First-principles data

| Formula | Space group | Method | Remark | Result |
|---|---|---|---|---|
| chalcopyrite MgGeSb2 | - | r2SCAN+rVV10 shifted to the HSE06 gap | - | calculated absorption onset relative to the band gap 0.20 eV; direct absorption onset at α = 10 μm⁻¹ 1.65 eV; α_direct at λ = 589 nm 40 per μm; ideal PCE at 0.5 μm absorber thickness (direct transitions only) 27.0 % |
| C13H4F5N | P-1 | r2SCAN+rVV10 shifted to the HSE06 gap | - | calculated absorption onset relative to the band gap 0.00 eV; direct absorption onset at α = 10 μm⁻¹ 2.68 eV; α_direct at λ = 589 nm 0.00 per μm; ideal PCE at 0.5 μm absorber thickness (direct transitions only) 10.4 % |
| Mn9 Te8 | P1 | r2SCAN+rVV10 shifted to the HSE06 gap | - | calculated absorption onset relative to the band gap 0.05 eV; direct absorption onset at α = 10 μm⁻¹ 0.47 eV; α_direct at λ = 589 nm 35 per μm; ideal PCE at 0.5 μm absorber thickness (direct transitions only) 7.5 % |
| Ba1 N4 Pr1 Tc1 | P21/m | r2SCAN shifted to the HSE06 gap | 4f levels left out | calculated absorption onset relative to the band gap 0.28 eV; direct absorption onset at α = 10 μm⁻¹ 3.42 eV; α_direct at λ = 589 nm 0.00 per μm; ideal PCE at 0.5 μm absorber thickness (direct transitions only) 4.9 % |
| As1 Cl4 P3 Sr8 | R-3m | r2SCAN+rVV10 shifted to the HSE06 gap | - | calculated absorption onset relative to the band gap 0.17 eV; direct absorption onset at α = 10 μm⁻¹ 2.58 eV; α_direct at λ = 589 nm 0.13 per μm; ideal PCE at 0.5 μm absorber thickness (direct transitions only) 17.1 % |
| YAuSe2 | Pc | r2SCAN shifted to the HSE06 gap | - | calculated absorption onset relative to the band gap 0.52 eV; direct absorption onset at α = 10 μm⁻¹ 1.68 eV; α_direct at λ = 589 nm 29 per μm; ideal PCE at 0.5 μm absorber thickness (direct transitions only) 18.6 % |
| BaCrPuN4 | P-1 | r2SCAN shifted to the HSE06 gap | - | calculated absorption onset relative to the band gap 0.15 eV; direct absorption onset at α = 10 μm⁻¹ 2.35 eV; α_direct at λ = 589 nm 8.5 per μm; ideal PCE at 0.5 μm absorber thickness (direct transitions only) 21.3 % |
| RbNaNi2Cl8 | R-3 | r2SCAN+U+rVV10 shifted to the HSE06 gap | - | calculated absorption onset relative to the band gap 0.06 eV; direct absorption onset at α = 10 μm⁻¹ 2.70 eV; α_direct at λ = 589 nm 0.00 per μm; ideal PCE at 0.5 μm absorber thickness (direct transitions only) 9.7 % |
| Rb2Ga2As2O | C2/m | r2SCAN+rVV10 shifted to the HSE06 gap | - | calculated absorption onset relative to the band gap 0.36 eV; direct absorption onset at α = 10 μm⁻¹ 2.84 eV; α_direct at λ = 589 nm 1.5 per μm; ideal PCE at 0.5 μm absorber thickness (direct transitions only) 18.2 % |
| Ce1 Cl6 Mn1 | C2/m | r2SCAN+U+rVV10 shifted to the HSE06 gap | - | calculated absorption onset relative to the band gap 0.19 eV; direct absorption onset at α = 10 μm⁻¹ 2.17 eV; α_direct at λ = 589 nm 2.1 per μm; ideal PCE at 0.5 μm absorber thickness (direct transitions only) 18.3 % |
| stibnite Sb2S3 | Pnma | r2SCAN+rVV10 shifted to the HSE06 gap | - | calculated absorption onset relative to the band gap 0.15 eV; direct absorption onset at α = 10 μm⁻¹ 2.42 eV; α_direct at λ = 589 nm 5.8 per μm; ideal PCE at 0.5 μm absorber thickness (direct transitions only) 21.1 % |
| Li3 Se8 U1 Y3 | R-3m | r2SCAN+rVV10 shifted to the HSE06 gap | - | calculated absorption onset relative to the band gap 0.04 eV; direct absorption onset at α = 10 μm⁻¹ 3.69 eV; α_direct at λ = 589 nm 0.00 per μm; ideal PCE at 0.5 μm absorber thickness (direct transitions only) 13.7 % |
| Bi2 Se3 | P-3m1 | r2SCAN+rVV10 shifted to the HSE06 gap | - | calculated absorption onset relative to the band gap 0.44 eV; direct absorption onset at α = 10 μm⁻¹ 2.04 eV; α_direct at λ = 589 nm 16 per μm; ideal PCE at 0.5 μm absorber thickness (direct transitions only) 21.9 % |
| Tl3ScSb2Se6 | C2/m | r2SCAN+rVV10 shifted to the HSE06 gap | - | calculated absorption onset relative to the band gap 0.59 eV; direct absorption onset at α = 10 μm⁻¹ 1.86 eV; α_direct at λ = 589 nm 26 per μm; ideal PCE at 0.5 μm absorber thickness (direct transitions only) 17.4 % |
| RbAgHfTe3 | P21/m | r2SCAN+rVV10 shifted to the HSE06 gap | - | calculated absorption onset relative to the band gap 0.32 eV; direct absorption onset at α = 10 μm⁻¹ 2.31 eV; α_direct at λ = 589 nm 7.5 per μm; ideal PCE at 0.5 μm absorber thickness (direct transitions only) 19.4 % |
| CuGaTe4Cl4 | P21/c | r2SCAN+rVV10 shifted to the HSE06 gap | - | calculated absorption onset relative to the band gap 0.35 eV; direct absorption onset at α = 10 μm⁻¹ 1.84 eV; ideal PCE at 0.5 μm absorber thickness (direct transitions only) 20.8 % |
| As2 Li8 Po1 | Immm | r2SCAN shifted to the HSE06 gap | - | calculated absorption onset relative to the band gap 0.87 eV; direct absorption onset at α = 10 μm⁻¹ 3.19 eV; α_direct at λ = 589 nm 0.0060 per μm; ideal PCE at 0.5 μm absorber thickness (direct transitions only) 7.6 % |
| Cd1 Mg1 O2 | Pmmn | r2SCAN shifted to the HSE06 gap | - | calculated absorption onset relative to the band gap 0.82 eV; direct absorption onset at α = 10 μm⁻¹ 3.98 eV; α_direct at λ = 589 nm 0.00 per μm; ideal PCE at 0.5 μm absorber thickness (direct transitions only) 1.6 % |
| Ag1 Cu1 F4 | C2/c | r2SCAN shifted to the HSE06 gap | - | calculated absorption onset relative to the band gap 0.13 eV; direct absorption onset at α = 10 μm⁻¹ 1.39 eV; α_direct at λ = 589 nm 50 per μm; ideal PCE at 0.5 μm absorber thickness (direct transitions only) 29.0 % |
| KAgFeCl5 | C2/c | r2SCAN+U+rVV10 shifted to the HSE06 gap | - | calculated absorption onset relative to the band gap 0.00 eV; direct absorption onset at α = 10 μm⁻¹ 1.86 eV; α_direct at λ = 589 nm 10 per μm; ideal PCE at 0.5 μm absorber thickness (direct transitions only) 25.5 % |
| HgCd2Te3 | Cmc21 | r2SCAN+rVV10 shifted to the HSE06 gap | - | calculated absorption onset relative to the band gap 0.05 eV; direct absorption onset at α = 10 μm⁻¹ 2.49 eV; α_direct at λ = 589 nm 7.0 per μm; ideal PCE at 0.5 μm absorber thickness (direct transitions only) 30.1 % |
| CaCr(PO4)2 | C2/m | r2SCAN+U shifted to the HSE06 gap | - | calculated absorption onset relative to the band gap 0.04 eV; direct absorption onset at α = 10 μm⁻¹ 1.81 eV; α_direct at λ = 589 nm 7.4 per μm; ideal PCE at 0.5 μm absorber thickness (direct transitions only) 26.5 % |
| Ce1 Li2 Pu1 S4 | P2/m | r2SCAN shifted to the HSE06 gap | - | calculated absorption onset relative to the band gap 0.03 eV; direct absorption onset at α = 10 μm⁻¹ 2.08 eV; α_direct at λ = 589 nm 14 per μm; ideal PCE at 0.5 μm absorber thickness (direct transitions only) 21.8 % |
| Na3Ce2PuTe6 | C2/m | r2SCAN+rVV10 shifted to the HSE06 gap | - | calculated absorption onset relative to the band gap 0.46 eV; direct absorption onset at α = 10 μm⁻¹ 3.50 eV; α_direct at λ = 589 nm 0.00 per μm; ideal PCE at 0.5 μm absorber thickness (direct transitions only) 10.3 % |
| La1 Rb3 Te6 U2 | C2/m | r2SCAN+rVV10 shifted to the HSE06 gap | - | calculated absorption onset relative to the band gap 0.01 eV; direct absorption onset at α = 10 μm⁻¹ 1.66 eV; α_direct at λ = 589 nm 11 per μm; ideal PCE at 0.5 μm absorber thickness (direct transitions only) 31.9 % |
| K2MnSe2S | P-1 | r2SCAN+rVV10 shifted to the HSE06 gap | - | calculated absorption onset relative to the band gap 0.06 eV; direct absorption onset at α = 10 μm⁻¹ 1.05 eV; α_direct at λ = 589 nm 18 per μm; ideal PCE at 0.5 μm absorber thickness (direct transitions only) 28.6 % |
| Na3 Sc2 Te6 Y1 | C2/m | r2SCAN shifted to the HSE06 gap + SOC | - | calculated absorption onset relative to the band gap 0.77 eV; direct absorption onset at α = 10 μm⁻¹ 2.38 eV; α_direct at λ = 589 nm 2.0 per μm; ideal PCE at 0.5 μm absorber thickness (direct transitions only) 11.6 % |
| Cl6 Pu1 | R-3 | r2SCAN+rVV10 shifted to the HSE06 gap | - | calculated absorption onset relative to the band gap 0.10 eV; direct absorption onset at α = 10 μm⁻¹ 2.20 eV; α_direct at λ = 589 nm 8.3 per μm; ideal PCE at 0.5 μm absorber thickness (direct transitions only) 25.1 % |
| Cu1 S5 Ti1 Y2 | Cmc21 | r2SCAN shifted to the HSE06 gap | - | calculated absorption onset relative to the band gap 0.14 eV; direct absorption onset at α = 10 μm⁻¹ 2.19 eV; α_direct at λ = 589 nm 5.9 per μm; ideal PCE at 0.5 μm absorber thickness (direct transitions only) 24.6 % |
| Ag1 Cl5 V1 | C2/c | r2SCAN+U+rVV10 shifted to the HSE06 gap | - | calculated absorption onset relative to the band gap 0.05 eV; direct absorption onset at α = 10 μm⁻¹ 3.14 eV; α_direct at λ = 589 nm 2.0 per μm; ideal PCE at 0.5 μm absorber thickness (direct transitions only) 26.3 % |
| K1 Sn1 | I41/acd | r2SCAN shifted to the HSE06 gap | - | calculated absorption onset relative to the band gap 0.28 eV; direct absorption onset at α = 10 μm⁻¹ 1.74 eV; α_direct at λ = 589 nm 52 per μm; ideal PCE at 0.5 μm absorber thickness (direct transitions only) 25.7 % |
| SiTe | Cmc21 | r2SCAN+rVV10 shifted to the HSE06 gap | - | calculated absorption onset relative to the band gap 0.45 eV; direct absorption onset at α = 10 μm⁻¹ 1.75 eV; ideal PCE at 0.5 μm absorber thickness (direct transitions only) 23.1 % |